Simulation summary

Au2GeSiS4 (space group Fmm2, #42) | SCAN | formation energy from the elements: -0.23 eV/atom
Au3Ca2Si (space group R-3m, #166) | PBEsol | atomic volume: 19.6 A^3/atom
MoV (space group Cmmm, #65) | RPA@r2SCAN | formation energy from the elements: -0.08 eV/atom
Ni4Ru (space group R-3m, #166) | MACE-MPA-0 (machine-learned potential) | frequency of the lowest Γ-point optical mode (negative values denote imaginary frequencies): 82.21 cm⁻¹
SnSi3 (space group Pmmn, #59), (010) biaxial strain, ε = -2.25% | GFN1-xTB (tight binding) | frequency of the lowest Γ-point optical mode (negative values denote imaginary frequencies): 54.39 cm⁻¹
CuTiSi2 (space group P4/nmm, #129) | r2SCAN | atomic volume: 13.6 A^3/atom
Sn3Pb7 (space group C2/m, #12) | HSE06 | formation energy from the elements: 0.06 eV/atom
Zn2Rb2OSe2 (space group C2/m, #12), +2% strain along the [100] axis, no transverse cell relaxation | r2SCAN | strain energy: 2.811 meV per atom | longitudinal stress in uniaxial tension (+) or compression (−): 1.840 GPa
BeRbSb (space group P-6m2, #187) | PET-OMAD-S (machine-learned potential) | compression modulus: 32 GPa
In6Au2AgNi3 (space group R-3, #148), (0001) biaxial strain, ε = +1.5% | r2SCAN (remark: without LO-TO splitting) | highest optical phonon frequency at Γ: 227 cm⁻¹
Sn4SSeTe2 (space group R3m, #160), (11-20) biaxial strain, ε = +3.6% | PET-OMat-S (machine-learned potential) (remark: doubtful: the cells may differ in a second way, such as a distortion that only some of them made, so their differences needn't come from the stated change; without LO-TO splitting) | highest optical phonon frequency at Γ: 187 cm⁻¹
In2P3N5 (space group I-4m2, #119), at 2 GPa | PBEsol (remark: without LO-TO splitting) | highest optical phonon frequency at Γ: 507 cm⁻¹